dielectric-dependent range-separated hybrid r²SCAN predicts that an interstitial tungsten atom inside an isolated WSe₂ monolayer (2H polytype) with both in-plane lattice constants reduced by 2% (remark: a charge is only barely stable) has a lowest-energy charge state for a mid-gap Fermi level of 0.00 e, a highest thermodynamically stable charge state of 2 e and a most negative stable charge state of -1 e. dielectric-dependent range-separated hybrid r²SCAN predicts that an adatom of W on free-standing monolayer WS2 (2H) under 2% biaxial tension has a lowest-energy charge state for a mid-gap Fermi level of 0.00 e, a highest thermodynamically stable charge state of 1 e and a most negative stable charge state of -1 e. r²SCAN+rVV10 gives Cr_Mo defect in a free-standing 2H-MoSe₂ monolayer a lowest-energy charge state for a mid-gap Fermi level of 0.00 e. r²SCAN+rVV10 predicts that oxygen interstitial embedded in the layer of an unsupported 2H-MoS₂ monolayer has a lowest-energy charge state for a mid-gap Fermi level of 0.00 e.